{"formula": "Hg4PbS3Se2", "sg": "C2/m", "xc": "r2SCAN meta-GGA", "remark": "doubtful", "E_f [eV per atom]": -0.20}
{"formula": "HgPb2SeTe2", "sg": "I4/mmm", "xc": "r2SCAN meta-GGA", "E_f [eV per atom]": -0.35}
{"formula": "HgZnSSe", "sg": "P3m1", "xc": "DFT-LDA", "E_f [eV per atom]": -0.46}
{"formula": "TiNi6Ge6", "sg": "P6/mmm", "xc": "DFT (PBEsol)", "E_f [eV per atom]": -0.41}
{"formula": "GaZnLa", "sg": "C2/m", "xc": "rev-vdW-DF2", "remark": "doubtful: it includes the strain energy of another functional's geometry", "E_f [eV per atom]": -0.56}
{"formula": "TiSn3S8", "sg": "P3m1", "xc": "rev-vdW-DF2", "E_f [eV per atom]": -0.73}
{"formula": "CoMoTaTi", "sg": "Imm2", "xc": "r2SCAN+rVV10", "E_f [eV per atom]": -0.08}
{"formula": "W3VS4Te4", "sg": "P3m1", "xc": "r2SCAN+rVV10", "E_f [eV per atom]": -0.37}
{"formula": "InAgNiMg", "sg": "P-42m", "xc": "DFT (PBEsol)", "E_f [eV per atom]": -0.17}
{"formula": "PdCu3Au3In5", "sg": "P3m1", "xc": "DFT (PBEsol)", "E_f [eV per atom]": -0.07}
{"formula": "TiScO3", "sg": "Pmn21", "xc": "TPSS", "remark": "doubtful: it includes the strain energy of another functional's geometry", "E_f [eV per atom]": -3.21}
{"formula": "Cu3Ni3Sc2", "sg": "R32", "xc": "DFT (PBEsol)", "E_f [eV per atom]": -0.29}
{"formula": "OsMnCsO6", "sg": "P-31m", "xc": "r2SCAN meta-GGA", "E_f [eV per atom]": -1.36}
{"formula": "Sn3TaSe8", "sg": "P-3m1", "xc": "PET-OMat-S (machine-learned potential)", "remark": "doubtful: it includes the strain energy of another functional's geometry", "E_f [eV per atom]": -0.41}
{"formula": "HfZr2Ni4Ge2Si2", "sg": "Immm", "xc": "DFT (PBEsol)", "E_f [eV per atom]": -0.88}
{"formula": "Al3Y9SO2", "sg": "P-3m1", "xc": "SevenNet-l3i5 (machine-learned potential)", "E_f [eV per atom]": -1.20}
{"formula": "SnRbTe2", "sg": "I4/mcm", "xc": "HSE06 hybrid DFT", "remark": "doubtful: it includes the strain energy of another functional's geometry", "E_f [eV per atom]": -0.60}
{"formula": "Pt2Se3", "sg": "R-3m", "xc": "rVV10", "E_f [eV per atom]": -0.18}
{"formula": "MgZr4N5", "sg": "I4/m", "xc": "PET-OMat-S (machine-learned potential)", "E_f [eV per atom]": -1.68}
{"formula": "HgCdBeS3", "sg": "P3m1", "xc": "HSE06 hybrid DFT", "E_f [eV per atom]": -0.56}
{"formula": "V2AuScO7", "sg": "C2", "xc": "WC", "remark": "doubtful: it includes the strain energy of another functional's geometry", "E_f [eV per atom]": -2.23}
{"formula": "MoSeTe", "sg": "Cm", "xc": "DFT (PBEsol)", "remark": "doubtful: it includes the strain energy of another functional's geometry", "E_f [eV per atom]": -0.46}
{"formula": "Ir7Y4Si6", "sg": "Im-3m", "xc": "r2SCAN+SOC", "E_f [eV per atom]": -1.08}
{"formula": "Ni7CoB4", "sg": "Amm2", "xc": "DFT (PBEsol)", "E_f [eV per atom]": -0.34}